First-principles data

compound	symmetry	case	functional	calculated smallest direct gap [eV]	measured
B1 lithium hydride	-	under biaxial strain of -3.6% in the (111) plane, other dimensions fixed	GW (G0W0@PBE)	4.754	-
ordered Hf0.8Zr0.2S2	-	2D sheet	HSE06@PBE	2.095	-
Mg2Cd4S3Se3	P3m1	pressure: 6 GPa	GLLB-SC	2.389	-
rutile hafnium oxide	P42/mnm	uniaxial strain ε = -3% along [100]	TASK	5.575	unstrained HfO2 (phase not stated): smallest direct gap = 5.9 eV
wurtzite aluminum antimonide	-	-	HSE06@PBE	1.581	AlSb (zincblende, F-43m): smallest direct gap = 2.22 eV
Sn3S4Se2	P-3m1	-	HSE06 hybrid DFT	1.661	-
In2Ga2SSe3	P3m1	pressure: 0.5 GPa	HSE06@PBE	1.310	-
ordered Ge1.5Si1.5N4	P-6	under biaxial strain of +0.5% in the (0001) plane	DFT (PBEsol)	2.881	-